Calculated properties

According to HSE06, interstitial O near SiO$_{2}$ on Si-strained Si$_{0.5}$Ge$_{0.5}$(001) (distance to interface 1 = 2.4 Å, in a-SiO$_{2}$, CN(Si) = 2 at q = 0, CN(Si) = 2 at q = -2) (remark: one site in one model; one charge is only metastable; the defect moves or rebonds away from this site; its depth differs with its charge; this method missed its lab check; includes rebonding) has a mass-weighted structural difference between the equilibrium geometries in charge states 0 and -1 of 13.5 amu^½ Å.
According to r²SCAN+rVV10, polar orthorhombic ZrO$_{2}$ (space group Pca2_1) with 6.25% of the cations replaced by Mg and 6.25% by W (σ = 0, Zr$_{28}$Mg$_{2}$W$_{2}$O$_{64}$ SQS (one configuration), lowest path found for P reversal of 32 f.u., no constraint on the path) (remark: not checked against measurements) has a ΔE$_{sw}$ (switching barrier) of 19.7 meV per formula unit.
According to harmonic transition-state theory on RPBE//rev-vdW-DF2, the reaction AlH3(N(CH3)3)* → AlH3* + N(CH3)3* on Al/Sc-terminated Al3Sc(111) precovered with 3.0 (Cp) per nm² (surface cell area 2.03 nm²) (remark: the surface itself rearranges; may include a further rebuilding of the surface; no saddle was found on the path; may be too fast, as any rise to the separated fragments isn't counted) has a log₁₀ of the forward rate constant k$_{f}$ (s⁻¹) at 200 °C of 9.9, a log₁₀ of the forward rate constant k$_{f}$ (s⁻¹) at 300 °C of 10.7 and a log₁₀ of the forward rate constant k$_{f}$ (s⁻¹) at 400 °C of 11.2.
At the r²SCAN-D4/SMD//B3LYP-D4 level, H$_{3}$PO$_{4}$-induced splitting of Zr(OH)$_{3}$-OZr(OH)$_{3}$ (ZrO$_{2}$ model cluster) at its Zr–O bond under aqueous conditions (no further explicit waters, etchant at 1 mol/L, a path on which the metal first binds the new group) (remark: this method missed its lab check; in ωB97M-V/SMD it lies below a neighboring minimum, so is no barrier from that side; includes the metal's uptake of water; the metal may hold too few waters; forms with a further bridge, which can be much lower, were left out) shows a Gibbs free energy of the first transition state (Zr-O bond formation) relative to the separated reactants at 25 °C of -31.7 kJ/mol and a ΔG‡(TS2, H transfer) measured from the separated reactants at 25 °C of -38.8 kJ/mol.
According to r²SCAN molecular dynamics, the recoil ejection of Ge from the surface of clean Si$_{0.5}$Ge$_{0.5}$(100)-p(2×2) surface with buckled dimers (1.22 nm² slab at 0 K, Ge launched along the outward normal from 0.05 Å below the top atom, 3 bonds to substrate Si) (remark: not checked against measurements) has an estimated residual outward kinetic energy of Ge after escape, for a recoil energy of 8.459 eV of 0.64 eV.
At the HSE06 level, a near-interface V_Ga for SiO$_{2}$ on polar-face GaN (3.3 Å deep into the GaN at interface 1 (Ga-face (0001) GaN vs SiO$_{2}$), site with 4 N neighbours, Fermi energy at the GaN VBM, α-Ga as the Ga reservoir) (remark: one site in one model; the defect moves or rebonds away from this site; a hybrid's energy for a metal is a doubtful reference; not checked against measurements) shows an E^f (q = +3) of 4.99 eV and an E^f (q = +2) of 5.78 eV.
At the ωB97M-V/SMD//B3LYP-D4 level, the aqueous oxidation of the Si-H bond of Si-H on the dimer of a nine-atom cage cut from Si(100) and capped with H (a cluster model of silicon) by peracetic acid with HF (3 further explicit waters, etchant at 1 mol/L, its parts already together, one-step oxidation) (remark: this method missed its lab check) shows a ΔE‡_elec(gas) contribution to ΔG‡ (25 °C) of 97.6 kJ/mol, a continuum solvation contribution to ΔG‡ at 25 °C of -12.2 kJ/mol, a ΔZPVE term in ΔG‡ (25 °C) of -7.6 kJ/mol, a thermal enthalpy contribution to ΔG‡ at 25 °C of 1.6 kJ/mol and an entropy term (-TΔS) of the free energy barrier at 25 °C of 54.0 kJ/mol.
At the r²SCAN+rVV10 level, HfO$_{2}$:Al,V (6.25 and 6.25 cat%, respectively) in the monoclinic P21/c phase (zero external stress, random alloy modelled by one Hf$_{28}$Al$_{2}$V$_{2}$O$_{64}$ SQS) (remark: not checked against measurements) shows a ΔE vs. Pca2_1 of -37.5 meV per formula unit.